DFT (r2SCAN) gives an In<sub>Zr</sub> center in ZrRb<sub>2</sub>Cl<sub>4</sub>Br<sub>2</sub> (space group C2/m, no. 12) (substituted fraction x = 1/4) a length of lattice vector a of 12.65 Å, a b of 7.406 Å, a unit-cell parameter c of 7.406 Å, a ⟨d<sub>NN</sub>⟩ (dopant site, 6-fold coordination) of 2.570 Å and a change in cell volume per atom of -0.894 %.